[DFT (r2SCAN)] CuMg2IrO6 (space group P21/c), (100) surface: surface energy = 1.28 J/m²
[the study of a defect in DD-RSH-CAM (with r²SCAN+rVV10's lattice and size correction)] Cd4HgS5 (space group No. 160), Cl at an interstitial site: defect's donor level by DD-RSH-CAM, below the conduction-band bottom = 0.43 eV, defect's acceptor level by DD-RSH-CAM, above the valence-band top = 1.58 eV, defect's deepest level by DD-RSH-CAM, from the nearer band edge = 0.43 eV
[the study of a defect (r²SCAN, against HSE06's band edges)] NbO4Ta (space group No. 12), Br at an interstitial site: defect's formation energy in mid-gap, under the growth that favours it = 0.89 eV, interstitial's formation energy in mid-gap, from its element = -0.39 eV
[DFT (r2SCAN)] Sr6Co4O13 (space group Cmmm): shear modulus = 64 GPa, Young's modulus = 163 GPa